BaAs2 (space group Pc) by HSE06 hybrid DFT => calculated direct gap E_g^dir 0.85 eV, calculated band-gap energy (incl. SOC) 0.81 eV
ZnTl2Br3Cl (space group P2_1/m) by HSE06 hybrid DFT => calculated direct gap E_g^dir 4.28 eV, calculated band-gap energy (incl. SOC) 3.82 eV, calculated smallest direct gap including spin–orbit coupling (SOC) 3.88 eV
Zn2NaRbF6 (space group P4/mmm) by HSE06 hybrid DFT => calculated direct gap E_g^dir 7.73 eV, calculated band-gap energy (incl. SOC) 6.09 eV
tvalchrelidzeite (Hg3SbAsS3) by r2SCAN+rVV10 => calculated direct gap E_g^dir 1.69 eV, calculated band-gap energy (incl. SOC) 1.55 eV
C6H4AgN3O3 (space group P2_1/c) by r2SCAN+rVV10 => calculated direct gap E_g^dir 2.42 eV
MnMg2CaH8 (space group P-3m1) by HSE06 hybrid DFT => calculated direct gap E_g^dir 2.79 eV
pyrochlore Yb2Ge2O7 by HSE06 hybrid DFT => calculated direct gap E_g^dir 4.72 eV
TiVP3O12 (space group R3c) by HSE06 hybrid DFT => calculated direct gap E_g^dir 2.65 eV, calculated band-gap energy (incl. SOC) 2.62 eV
W2CuYbO8 (space group P2/c) by HSE06 hybrid DFT => calculated direct gap E_g^dir 1.26 eV
SnKBrF2 (space group P2_1/m) by HSE06 hybrid DFT => calculated direct gap E_g^dir 4.66 eV, calculated band-gap energy (incl. SOC) 4.49 eV, calculated smallest direct gap including spin–orbit coupling (SOC) 4.61 eV
VBeRbO4 (space group Pna2_1) by HSE06 hybrid DFT => calculated direct gap E_g^dir 5.13 eV, calculated band-gap energy (incl. SOC) 5.11 eV
WCuO3F2 (space group P2_1/m) by HSE06 hybrid DFT => calculated direct gap E_g^dir 4.52 eV, calculated band-gap energy (incl. SOC) 4.40 eV
LiHgCl3 (space group Cmc21) by HSE06 hybrid DFT => calculated direct gap E_g^dir 3.23 eV, calculated band-gap energy (incl. SOC) 3.21 eV, calculated smallest direct gap including spin–orbit coupling (SOC) 3.21 eV
IrCrSrO6 (space group P312) by r2SCAN meta-GGA => calculated direct gap E_g^dir 0.34 eV, calculated band-gap energy (incl. SOC) 0.24 eV
Dy2SmLi3S6 (space group C2/m) by HSE06 hybrid DFT (remark: 4f levels left out) => calculated direct gap E_g^dir 3.29 eV
PuAgKBr5 (space group C2/c) by r2SCAN+rVV10 => calculated direct gap E_g^dir 0.95 eV, calculated band-gap energy (incl. SOC) 0.80 eV